{"compound": "tantalum niobium boride Ta2NbB2", "space_group": "P4/mbm, #127", "system": "(201) surface plane", "method": "DFT (r2SCAN)", "workfunction [eV]": 4.34}
{"compound": "intermetallic Ta2Ru", "space_group": "I4/mmm, #139", "system": "(110) surface plane", "method": "DFT (PBEsol)", "workfunction [eV]": 4.57}
{"compound": "barium ruthenium germanide BaRu2Ge2", "space_group": "Fddd, #70", "system": "(111) surface plane", "method": "DFT (r2SCAN)", "workfunction [eV]": 2.93}
{"compound": "intermetallic MgAg3Sn", "space_group": "P2_1/m, #11", "system": "(010) surface plane", "method": "DFT (r2SCAN)", "workfunction [eV]": 4.29}
{"compound": "intermetallic Ta4NiAl", "space_group": "P4/mcc, #124", "system": "(310) surface plane, NSP calculation", "method": "DFT (r2SCAN)", "workfunction [eV]": 4.23}
{"compound": "intermetallic PtPb2", "space_group": "I4/mcm, #140", "system": "(100) surface plane", "method": "DFT (r2SCAN)", "workfunction [eV]": 3.67}
{"compound": "Ca2Pt7HgP3", "space_group": "I-4m2", "system": "(116) surface", "method": "DFT (r2SCAN)", "workfunction [eV]": 4.45}
{"compound": "Sc5Ge2Te2", "space_group": "Cmce, #64", "system": "(100) surface plane", "method": "DFT (PBEsol)", "workfunction [eV]": 3.77}
{"compound": "hafnium aluminum carbide Hf3AlC", "space_group": "Cmcm, #63", "system": "(011) surface plane", "method": "DFT (r2SCAN)", "workfunction [eV]": 3.73}
{"compound": "Ti2Mo2C3", "space_group": "C2/m", "system": "(101) surface", "method": "DFT (PBEsol)", "workfunction [eV]": 4.17}
{"compound": "ZrTaC2", "space_group": "I41/amd", "system": "(100) surface", "method": "DFT (r2SCAN)", "workfunction [eV]": 3.24}
{"compound": "intermetallic Hf2Sn", "space_group": "Pnma, #62", "system": "(210) surface plane", "method": "DFT (r2SCAN)", "workfunction [eV]": 4.24}
{"compound": "hafnium zirconium nitride Hf3ZrN2", "space_group": "C2/m, #12", "system": "(10-1) surface plane", "method": "DFT (r2SCAN)", "workfunction [eV]": 3.93}
{"compound": "intermetallic HoSc4Mg5", "space_group": "P4/mmm, #123", "system": "(105) surface plane", "method": "DFT (r2SCAN)", "workfunction [eV]": 3.73}
{"compound": "intermetallic Pd4Cu3Al2", "space_group": "I4/mmm, #139", "system": "(109) surface plane", "method": "DFT (PBEsol)", "workfunction [eV]": 4.90}
{"compound": "TiTa6Nb2", "space_group": "P-3m1", "system": "(11-20) surface", "method": "DFT (r2SCAN)", "workfunction [eV]": 4.75}
{"compound": "intermetallic Mn4Fe2Ga3", "space_group": "P-3m1, #164", "system": "(01-13) surface plane", "method": "DFT (r2SCAN)", "workfunction [eV]": 4.54}
{"compound": "sodium barium oxide NaBa2O", "space_group": "Cmme, #67", "system": "(001) surface plane", "method": "r2SCAN+rVV10", "workfunction [eV]": 2.70}
{"compound": "6H-Ir2Ba3LiO9", "system": "(10-10) surface plane", "method": "DFT (r2SCAN)", "workfunction [eV]": 3.17}
{"compound": "intermetallic Y6CoBi2", "space_group": "Imm2, #44", "system": "(010) surface plane", "method": "r2SCAN+rVV10", "workfunction [eV]": 3.22}
{"compound": "intermetallic Ho2RuZn3", "space_group": "R-3m, #166", "system": "(02-21) surface plane", "method": "DFT (r2SCAN)", "workfunction [eV]": 3.42}
{"compound": "intermetallic Sc4Pd2In5", "space_group": "Pbam, #55", "system": "(130) surface plane", "method": "DFT (r2SCAN)", "workfunction [eV]": 4.12}
{"compound": "intermetallic BaZn2Sn2", "space_group": "P4/nmm, #129", "system": "(100) surface plane", "method": "DFT (r2SCAN)", "workfunction [eV]": 3.54}
{"compound": "Sc2Pt4Al3", "space_group": "Cmce", "system": "(151) surface", "method": "DFT (r2SCAN)", "workfunction [eV]": 4.31}